Calculated properties

* Y2CuO2 in I4/mmm: DFT (LDA) (remark: without LO-TO splitting) ω_max(Γ) 564 cm-1